DFT results

## BH2OC(CH3)(CHC(CH3)(O)) on Ir(111)
rev-vdW-DF2 results
remark: some starts fell apart, so it may be short-lived
ΔE_ZPE,ads: -0.13 eV
net atoms-in-molecules (AIM) charge of the adsorbate: -0.35 e
ΔΦ upon adsorption (1 adsorbate per 1.03 nm²): -1.30 eV
wavenumber of the stiffest harmonic adsorbate mode: 3061 1/cm

## CoF2 adspecies on the Si termination of CoSi2(111)
rev-vdW-DF2 results
remark: some starts fell apart, so it may be short-lived
ΔE_ZPE,ads: 0.02 eV
net atoms-in-molecules (AIM) charge of the adsorbate: -1.19 e
ΔΦ upon adsorption (1 adsorbate per 1.12 nm²): -0.28 eV
wavenumber of the stiffest harmonic adsorbate mode: 443 1/cm

## cyclo[CH(SiH3)CHCHCHCH] adsorbed on the mixed Ru/Si-terminated (110) surface of CsCl-type RuSi
rev-vdW-DF2 results
ΔE_ZPE,ads: -0.03 eV
net atoms-in-molecules (AIM) charge of the adsorbate: -0.17 e
ΔΦ upon adsorption (1 adsorbate per 0.97 nm²): -0.95 eV
wavenumber of the stiffest harmonic adsorbate mode: 3105 1/cm

## RhAl(110) slab, Al/Rh-terminated, with adsorbed atomic Cl
rev-vdW-DF2 results
ΔE_ZPE,ads: 0.03 eV
net atoms-in-molecules (AIM) charge of the adsorbate: -0.65 e
ΔΦ upon adsorption (1 adsorbate per 1.01 nm²): 0.01 eV
wavenumber of the stiffest harmonic adsorbate mode: 221 1/cm

## HN(CH3)2 adsorbed on Si-terminated t-MoSi2(112)
rev-vdW-DF2 results
ΔE_ZPE,ads: 0.08 eV
net atoms-in-molecules (AIM) charge of the adsorbate: -0.01 e
ΔΦ upon adsorption (1 adsorbate per 1.24 nm²): -1.09 eV
wavenumber of the stiffest harmonic adsorbate mode: 3307 1/cm

## CH3NCH2 adsorbed on the TiSi2 (131) facet terminated by silicon and titanium (C54 structure, a axis shortest, c axis longest)
rev-vdW-DF2 results
ΔE_ZPE,ads: 0.07 eV
net atoms-in-molecules (AIM) charge of the adsorbate: -1.38 e
ΔΦ upon adsorption (1 adsorbate per 1.11 nm²): -0.41 eV
wavenumber of the stiffest harmonic adsorbate mode: 2976 1/cm

## CH2NCCH adsorbed on Al/Co-terminated CoAl(110)
rev-vdW-DF2 results
ΔE_ZPE,ads: 0.03 eV
net atoms-in-molecules (AIM) charge of the adsorbate: -1.60 e
ΔΦ upon adsorption (1 adsorbate per 0.91 nm²): -0.24 eV
wavenumber of the stiffest harmonic adsorbate mode: 2980 1/cm

## SiCl2I2 adspecies on the Si termination of TaSi2(10-12)
rev-vdW-DF2 results
ΔE_ZPE,ads: 0.01 eV
net atoms-in-molecules (AIM) charge of the adsorbate: -0.07 e
ΔΦ upon adsorption (1 adsorbate per 1.53 nm²): -0.36 eV
wavenumber of the stiffest harmonic adsorbate mode: 560 1/cm

## MoOI2 adspecies on the Si termination of Mo5Si3(110)
rev-vdW-DF2 results
ΔE_ZPE,ads: 0.04 eV
net atoms-in-molecules (AIM) charge of the adsorbate: -1.29 e
ΔΦ upon adsorption (1 adsorbate per 1.01 nm²): -0.31 eV
wavenumber of the stiffest harmonic adsorbate mode: 641 1/cm

## C2H2/ScSi(010) (Sc/Si-terminated, axis convention c < a < b)
rev-vdW-DF2 results
remark: the program warned about an electronic state
ΔE_ZPE,ads: 0.06 eV
net atoms-in-molecules (AIM) charge of the adsorbate: -2.12 e
ΔΦ upon adsorption (1 adsorbate per 1.16 nm²): 0.08 eV
wavenumber of the stiffest harmonic adsorbate mode: 2979 1/cm

## SiO on Al-terminated θ-CuAl2(001)
rev-vdW-DF2 results
ΔE_ZPE,ads: 0.04 eV
net atoms-in-molecules (AIM) charge of the adsorbate: -1.96 e
ΔΦ upon adsorption (1 adsorbate per 1.46 nm²): 0.14 eV
wavenumber of the stiffest harmonic adsorbate mode: 542 1/cm

## AlHI2(ads) on Mo(110)
rev-vdW-DF2 results
remark: a bond is so stretched that an adsorbate may be little more than its pieces; some starts fell apart, so it may be short-lived
ΔE_ZPE,ads: 0 eV
net atoms-in-molecules (AIM) charge of the adsorbate: -0.40 e
ΔΦ upon adsorption (1 adsorbate per 1.12 nm²): -0.36 eV
wavenumber of the stiffest harmonic adsorbate mode: 1837 1/cm